Within HSE06 ΔSCF on r²SCAN geometries, an O atom (neighbours Zn at 1.95 Å (which has 5 O), Zn at 1.97 Å (4 O), Zn at 2.09 Å (4 O), In at 2.12 Å (5 O)) in amorphous In-Ga-Zn oxide (In:Ga:Zn = 1:4:1) (defect-free, quenched sample 4) (remark: not checked against measurements; a learned potential made the glass) is found to have an EB(O 1s) − ⟨EB(O 1s, defect-free film)⟩ of -0.45 eV.
Within PBEsol ΔSCF on HSE06 geometries, an O atom (bonded to 3 Hf at 2.05 to 2.12 Å; 0.3 Å from the defect's centre; 3.1 Å into the monoclinic HfO2 from the interface) at an O vacancy (charge +2; 3.4 Å into the monoclinic HfO2 from the interface) in a stack of (001)-oriented monoclinic HfO2 on amorphous SiO2 (remark: atoms' shifts narrowly missed their lab check; one small model of the interface; atoms move off their sites; the defect has rebonded away from its first site) is found to have a defect-induced shift in the O 1s binding energy of the same atom of 1.25 eV, an initial-state contribution to the O 1s core-level shift relative to the same atom without the defect of 1.37 eV and a final-state (screening) contribution to the O 1s binding energy shift relative to the same atom in the defect-free structure of -0.12 eV.
An O atom (bonded to 3 Si at 1.79 to 1.85 Å; 4.3 Å from the defect's centre; 4.5 Å into the amorphous SiO2 from the interface) at an O vacancy (charge +2; 5.5 Å into the amorphous SiO2 from the interface) in a stack of SiO2 on GaN(1-100) was studied in r²SCAN ΔSCF on HSE06 geometries (remark: atoms' shifts narrowly missed their lab check; one small model of the interface), where its defect-induced shift in the O 1s binding energy of the same atom equals 3.12 eV.
An O atom (neighbours Zn at 1.92 Å (which has 4 O), In at 2.07 Å (4 O), In at 2.12 Å (6 O), Zn at 2.16 Å (3 O); 2.67 Å from the defect) at an O vacancy with one H 2.2 Å away (charge -1; as H on metal; the missing O was bonded to 1 In, 1 Ga and 2 Zn; the metals nearest to the vacant site are Ga at 1.7 Å, Zn at 1.8 Å, Zn at 2.3 Å, In at 2.4 Å and Zn at 2.9 Å) in amorphous InGaZnO4 (cooled at 3 K/ps) was studied in LAK ΔSCF on r²SCAN geometries (remark: not checked against measurements; a learned potential made the glass; metals trap two of the electrons, and in HSE06 such forms are almost never as stable as charge +1; without the cell's charged background, about 0.2 eV higher per unit of positive charge), where its EB(O 1s) − ⟨EB(O 1s, defect-free film)⟩ equals -0.10 eV.
Hf_Si-O_i in β-silicon nitride (charge -2, atom: O with 1 Si at 1.63 Å and 1 Hf at 2.05 Å, part of the defect) was studied in PBEsol ΔSCF on r²SCAN geometries (remark: such values missed their lab check), where its O 1s BE shift referenced to the oxygen-on-nitrogen defect with charge +1 equals -5.16 eV.
An O atom (of a hydroxyl; neighbours Zn at 1.96 Å (which has 4 O), Zn at 2.04 Å (4 O), Zn at 2.12 Å (4 O); H at 0.979 Å; 0.98 Å from the defect) at interstitial H (charge +1; as a hydroxyl; nearest metals Zn at 2.4 Å, Zn at 2.4 Å, Zn at 2.6 Å, Ga at 2.7 Å and Zn at 2.7 Å) in amorphous Ga-Zn oxide (Ga:Zn = 1:1) was studied in LAK ΔSCF on r²SCAN geometries (remark: a learned potential made the glass; includes a lasting rearrangement of the glass; without the cell's charged background, about 0.2 eV higher per unit of positive charge), where its EB(O 1s) − ⟨EB(O 1s, defect-free film)⟩ equals 1.64 eV.
La_Hf-W_Hf in monoclinic hafnium oxide (space group P2_1/c, monoclinic) (charge +1, atom: O with 1 W at 1.89 Å and 2 Hf at 2.21 to 2.24 Å, 1.9 Å from the defect) was studied in r²SCAN ΔSCF (remark: such values missed their lab check), where its ΔEB(O 1s) relative to the same site in the perfect lattice equals 1.07 eV, its O 1s BE shift referenced to the mean over O sites in the pristine host equals 0.83 eV, its initial-state component of the oxygen 1s XPS chemical shift, referenced to the same crystallographic site in the defect-free host equals 1.44 eV and its ΔEB(O 1s) due to final-state effects (vs. the same site in the pristine host) equals -0.37 eV.
An O atom (of a hydroxyl; neighbours In at 2.20 Å (which has 6 O), In at 2.22 Å (6 O); H at 0.974 Å; 0.97 Å from the defect) at interstitial H (charge +1; as a hydroxyl; nearest metals Ga at 2.6 Å, In at 2.7 Å, In at 2.7 Å, Zn at 3.2 Å and Ga at 3.2 Å) in amorphous indium gallium zinc oxide with an atomic ratio of In:Ga:Zn = 2:3:1 was studied in LAK ΔSCF on r²SCAN geometries (remark: a learned potential made the glass; includes a lasting rearrangement of the glass; without the cell's charged background, about 0.2 eV higher per unit of positive charge), where its EB(O 1s) − ⟨EB(O 1s, defect-free film)⟩ equals 1.08 eV.
An O atom (of a hydroxyl; neighbours Ga at 1.83 Å (which has 4 O), Ga at 2.03 Å (6 O); H at 0.978 Å; 0.98 Å from the defect) at interstitial H (charge -1; as a hydroxyl; nearest metals Ga at 2.3 Å, Ga at 2.5 Å, Ga at 2.7 Å, Ga at 2.8 Å and Ga at 3.0 Å) in amorphous Ga2O3 was studied in HSE06 ΔSCF on r²SCAN geometries (remark: a learned potential made the glass; metals trap two of the electrons; includes a lasting rearrangement of the glass; without the cell's charged background, about 0.2 eV higher per unit of positive charge), where its EB(O 1s) − ⟨EB(O 1s, defect-free film)⟩ equals 0.96 eV.
An O atom (of a hydroxyl; neighbours Ga at 1.85 Å (which has 4 O), Ga at 1.87 Å (4 O); H at 1.053 Å; 1.05 Å from the defect) at interstitial H (charge +1; as a hydroxyl; nearest metals Ga at 2.2 Å, Ga at 2.4 Å, Ga at 2.6 Å, Ga at 3.1 Å and Zn at 3.3 Å) in amorphous oxide of Ga and Zn in the atomic ratio 2:1 was studied in r²SCAN ΔSCF (remark: a learned potential made the glass; without the cell's charged background, about 0.2 eV higher per unit of positive charge), where its EB(O 1s) − ⟨EB(O 1s, defect-free film)⟩ equals 1.14 eV.
An O atom (of a hydroxyl; neighbours Zn at 2.04 Å (which has 4 O), Zn at 2.14 Å (5 O), In at 2.21 Å (6 O); H at 1.015 Å; 1.01 Å from the defect) at interstitial H (charge -1; as a hydroxyl; nearest metals Zn at 2.3 Å, Zn at 2.5 Å, Zn at 2.7 Å, In at 2.7 Å and In at 2.7 Å) in amorphous oxide of In and Zn in the atomic ratio 1:3 was studied in LAK ΔSCF on r²SCAN geometries (remark: a learned potential made the glass; it may ionize in a larger cell; metals trap two of the electrons, and in HSE06 such forms are almost never as stable as charge +1; without the cell's charged background, about 0.2 eV higher per unit of positive charge), where its EB(O 1s) − ⟨EB(O 1s, defect-free film)⟩ equals 0.95 eV.
An O atom (bonded to 2 Si at 1.62 to 1.64 Å with an angle of 132°; 3.1 Å from the defect's centre; 2.9 Å into the amorphous SiO2 from the interface) at an O vacancy (charge 0; 0.2 Å into the Si0.5Ge0.5 from the interface) in a stack of SiO2 on Si0.5Ge0.5(001) strained to Si was studied in HSE06 ΔSCF (remark: atoms' shifts narrowly missed their lab check; one small model of the interface; the alloy is an ordered stand-in), where its O 1s chemical shift from the average binding energy in the bulk-like region of the amorphous SiO2 in the absence of the defect equals -0.15 eV.
Within HSE06 ΔSCF, an O atom (bonded to 4 Zr at 2.11 to 2.50 Å; 2.1 Å from the defect's centre; 4.4 Å into the amorphous ZrO2 from the interface) at an O vacancy (charge +2; 5.5 Å into the amorphous ZrO2 from the interface) in a stack of all-amorphous ZrO2-on-Al2O3 stack (remark: atoms' shifts narrowly missed their lab check; one small model of the interface; includes a wider rearrangement of the stack) is found to have a defect-induced shift in the O 1s binding energy of the same atom of 0.43 eV.
Within r²SCAN ΔSCF on r²SCAN+rVV10 geometries, an O atom (in CH2O; bonded to C, and to 2 Rh of the surface) of the adsorbed product of the step OMe* → H2C=O* + H* (earlier: OMe is adsorbed alone) on clean Rh(111) (adsorbed at a surface density of 1.01 × 10¹⁴ per cm²) (remark: not checked against measurements; the product may have lower forms) is found to have a core-level O 1s binding-energy shift (relative to O bonded to H and C in gaseous MeOH, after adding the adsorbate-free surface's work function) of -3.51 eV, an initial-state part of the O 1s shift (relative to O bonded to H and C in gaseous MeOH, after adding the adsorbate-free surface's work function) of 1.82 eV and a final-state (screening) part of the O 1s shift (relative to O bonded to H and C in gaseous MeOH, after adding the adsorbate-free surface's work function) of -5.33 eV.
Within HSE06 ΔSCF on r²SCAN geometries, an O atom (neighbours Ga at 1.80 Å (which has 4 O), In at 2.18 Å (6 O), In at 2.19 Å (6 O)) in amorphous indium gallium zinc oxide with an atomic ratio of In:Ga:Zn = 5:1:3 (defect-free quenched configuration #6) (remark: not checked against measurements; a learned potential made the glass) is found to have an EB(O 1s) − ⟨EB(O 1s, defect-free film)⟩ of 0.26 eV.
Within r²SCAN ΔSCF on HSE06 geometries, an O atom (bonded to 2 Si at 1.61 to 1.65 Å with an angle of 152°; 3.4 Å from the defect's centre; 0.4 Å into the amorphous SiO2 from the interface) at interstitial O (charge 0; 0.7 Å into the Si from the interface) in a stack of SiO2 on Si(110) (remark: atoms' shifts narrowly missed their lab check; one small model of the interface) is found to have a defect-induced shift in the O 1s binding energy of the same atom of -0.06 eV.
An O atom (neighbours Ga at 1.85 Å (which has 4 O), Zn at 1.91 Å (4 O), In at 2.23 Å (5 O), In at 2.24 Å (6 O); 3.13 Å from the defect) at an O vacancy (charge +2; the missing O was bonded to 1 In and 2 Ga; nearest metals Ga at 1.7 Å, Ga at 2.2 Å, In at 2.3 Å, Zn at 3.1 Å and In at 3.3 Å) in amorphous indium gallium zinc oxide with an atomic ratio of In:Ga:Zn = 2:1:1 was studied in LAK ΔSCF on r²SCAN geometries (remark: not checked against measurements; a learned potential made the glass; includes a lasting rearrangement of the glass; without the cell's charged background, about 0.2 eV higher per unit of positive charge), where its EB(O 1s) − ⟨EB(O 1s, defect-free film)⟩ equals 0.87 eV.
Within HSE06 ΔSCF on r²SCAN+rVV10 geometries, an O atom (bonded to C and Al, and to Ga of the surface) of intact adsorbed AlMe2(OiPr) on bare (110) face of GaAs (adsorbed at a surface density of 0.74 × 10¹⁴ per cm²) (remark: not checked against measurements) is found to have an O 1s core-level shift with respect to O bound to C and Al in gaseous dimethylaluminum isopropoxide of -0.19 eV.
Within PBEsol ΔSCF on r²SCAN geometries, F_O-Y_La in A-type lanthanum oxide (charge +1, on the O site with 6 La at 2.73 Å, atom: O with 1 Y at 2.20 Å and 3 La at 2.37 to 2.45 Å, 2.2 Å from the defect) (remark: such values missed their lab check) is found to have a ΔEB(O 1s) relative to the same site in the perfect lattice of 0.19 eV and an O 1s BE shift referenced to the mean over O sites in the pristine host of 0.32 eV.
An O atom (neighbours Ga at 1.75 Å (which has 3 O), In at 2.15 Å (5 O), In at 2.26 Å (7 O); 2.79 Å from the defect) at an O vacancy (charge +2; the missing O was bonded to 2 Ga; nearest metals Ga at 2.2 Å, Ga at 2.7 Å, Ga at 2.9 Å, In at 3.4 Å and In at 3.5 Å) in amorphous oxide of In and Ga in the atomic ratio 1:2 was studied in HSE06 ΔSCF on r²SCAN geometries (remark: not checked against measurements; a learned potential made the glass; without the cell's charged background, about 0.2 eV higher per unit of positive charge), where its EB(O 1s) − ⟨EB(O 1s, defect-free film)⟩ equals 0.26 eV.
An O atom (bonded to 2 Si at 1.61 to 1.66 Å with an angle of 134°; 2.6 Å from the defect's centre; 3.7 Å into the amorphous SiO2 from the electrode's outer plane) at an O vacancy (3.9 Å into the amorphous SiO2 from the electrode's outer plane) in a stack of metal-insulator-metal stack (amorphous SiO2, TiN(001) electrodes, O excess of 1.7 atoms/nm²) was studied in LAK ΔSCF on r²SCAN geometries (remark: atoms' shifts narrowly missed their lab check; one small model of the interface), where its defect-induced shift in the O 1s binding energy of the same atom equals -0.37 eV.
Cl_O-Nb_Zr in monoclinic zirconia (space group P2_1/c, monoclinic) (charge -2, on the O site with 3 Zr at 2.05 to 2.16 Å, atom: O with 3 Zr at 2.04 to 2.28 Å and 1 Nb at 2.23 Å, 2.2 Å from the defect) was studied in PBEsol ΔSCF on r²SCAN geometries (remark: such values missed their lab check), where its ΔEB(O 1s) relative to the same site in the perfect lattice equals -0.62 eV and its O 1s BE shift referenced to the mean over O sites in the pristine host equals -0.40 eV.
Within r²SCAN ΔSCF, an O atom (bonded to 4 Al at 1.79 to 2.27 Å; 3.5 Å from the defect's centre; 3.5 Å into the amorphous Al2O3 from the electrode's outer plane) at N on O's site (1.0 Å outside the electrode's outer plane) in a stack of a-Al2O3 between two Mo(110) contacts (6.2 extra O/nm²) (remark: atoms' shifts narrowly missed their lab check; one small model of the interface; the stack has a lower, rebuilt form; includes a wider rearrangement of the stack; atoms move off their sites) is found to have a defect-induced shift in the O 1s binding energy of the same atom of -0.26 eV.
Within r²SCAN ΔSCF on HSE06 geometries, an O atom (bonded to 3 Hf at 2.05 to 2.28 Å; 4.0 Å from the defect's centre; 2.8 Å into the amorphous HfO2 from the interface) at an O vacancy with added 2 H (charge 0; at the interface) in a stack of HfO2 on (001) silicon (remark: atoms' shifts narrowly missed their lab check; one small model of the interface) is found to have an O 1s chemical shift from the average binding energy in the bulk-like region of the amorphous HfO2 in the absence of the defect of -0.61 eV.
Within r²SCAN ΔSCF, the O atom (of those within 4 Å) whose 1s level changes most at an O vacancy (charge +2) in amorphous oxide of In and Zn in the atomic ratio 2:1 (remark: not checked against measurements; a learned potential made the glass; without the cell's charged background, about 0.2 eV higher per unit of positive charge; some sites aren't minima in HSE06; some sites include a lasting rearrangement of the glass) is found to have an average O 1s BE shift for the 9 sites with 3 In and 1 Zn nearest neighbors (vs. the O mean in the defect-free film) of 0.32 eV and an O 1s XPS binding-energy shift from the element's average in the defect-free film (mean over the 12 sites 4-fold coordinated by In) of 0.35 eV.
An added O atom (bonded to 1 O at 1.45 Å and 1 Al at 1.81 Å with an angle of 96°; 4.1 Å into the amorphous Al2O3 from the interface) at interstitial O (charge 0; 4.1 Å into the amorphous Al2O3 from the interface) in a stack of orthorhombic Hf0.5Zr0.5O2(100) on amorphous Al2O3 was studied in PBEsol ΔSCF on HSE06 geometries (remark: atoms' shifts narrowly missed their lab check; one small model of the interface; the alloy is an ordered stand-in; a lower structure may be missing; includes this model's interface dipole), where its O 1s core-level binding-energy shift relative to the mean line inside the defect-free orthorhombic Hf0.5Zr0.5O2 equals 2.14 eV, its initial-state effect on the O 1s core-level shift relative to the mean O 1s line of defect-free orthorhombic Hf0.5Zr0.5O2 equals 1.41 eV and its final-state contribution to the O 1s core-level shift relative to the average line inside defect-free orthorhombic Hf0.5Zr0.5O2 equals 0.73 eV.
Within HSE06 ΔSCF, an O atom (bonded to 1 H at 0.98 Å and 2 Ge at 1.89 to 2.04 Å; bonded to the added H; 0.5 Å into the amorphous GeO2 from the interface) at interstitial H (charge +1; 0.1 Å into the amorphous GeO2 from the interface) in a stack of GeO2 on (001) germanium (remark: atoms' shifts narrowly missed their lab check; one small model of the interface) is found to have a defect-induced shift in the O 1s binding energy of the same atom of 2.46 eV.
An O atom (neighbours Zn at 1.99 Å (which has 5 O), Zn at 2.05 Å (4 O), In at 2.06 Å (4 O), Zn at 2.07 Å (5 O); 2.98 Å from the defect) at an O vacancy holding one H (charge +1; as H on metal; the missing O was bonded to 2 In and 2 Zn; nearest metals Zn at 1.9 Å, In at 2.3 Å, Zn at 2.6 Å, In at 2.7 Å and Zn at 3.1 Å) in amorphous In-Zn oxide (In:Zn = 1:2) was studied in HSE06 ΔSCF on r²SCAN geometries (remark: not checked against measurements; a learned potential made the glass; without the cell's charged background, about 0.2 eV higher per unit of positive charge), where its EB(O 1s) − ⟨EB(O 1s, defect-free film)⟩ equals 0.15 eV.
Mg_Cu-v_O in cuprite (cuprous oxide) (charge -1, atom: O with 1 Mg at 1.90 Å and 3 Cu at 1.90 to 2.23 Å, part of the defect) was studied in HSE06 ΔSCF on r²SCAN geometries (remark: such values missed their lab check), where its change in oxygen 1s binding energy from its perfect-crystal value equals -3.26 eV.
An O atom (bonded to 1 Ga at 1.88 Å, 2 Zn at 1.97 to 2.02 Å and 1 Hf at 2.30 Å; 2.6 Å from the defect's centre; 0.8 Å into the amorphous InGaZn4O7 from the interface) at an O vacancy with added F (charge +1; 1.8 Å into the amorphous HfO2 from the interface) in a stack of all-amorphous HfO2-on-InGaZn4O7 stack was studied in r²SCAN ΔSCF on HSE06 geometries (remark: atoms' shifts narrowly missed their lab check; one small model of the interface), where its O 1s chemical shift from the average binding energy in the bulk-like region of the amorphous InGaZn4O7 in the absence of the defect equals 0.61 eV.
An O atom (neighbours Ga at 1.84 Å (which has 4 O), Ga at 2.00 Å (5 O), Zn at 2.05 Å (4 O), Zn at 2.18 Å (5 O)) in amorphous In-Ga-Zn oxide (In:Ga:Zn = 3:2:1) (defect-free, quenched sample 7) was studied in LAK ΔSCF on r²SCAN geometries (remark: not checked against measurements; a learned potential made the glass), where its EB(O 1s) − ⟨EB(O 1s, defect-free film)⟩ equals 0.05 eV.
An O atom (bonded to 3 Al at 1.79 to 1.85 Å; 2.6 Å from the defect's centre; 3.0 Å into the amorphous Al2O3 from the interface) at an O vacancy (charge +2; 2.1 Å into the amorphous Al2O3 from the interface) in a stack of all-amorphous Al2O3-on-In3GaZn2O8 stack was studied in PBEsol ΔSCF on HSE06 geometries (remark: atoms' shifts narrowly missed their lab check; one small model of the interface; includes a wider rearrangement of the stack; atoms move off their sites), where its O 1s chemical shift from the average binding energy in the bulk-like region of the amorphous Al2O3 in the absence of the defect equals 0.67 eV, its O 1s ΔBE (initial-state part, ref. mean BE inside a-Al2O3 without the defect) equals 0.81 eV and its final-state shift ΔEFS(O 1s) vs. the mean line inside a-Al2O3 without the defect equals -0.14 eV.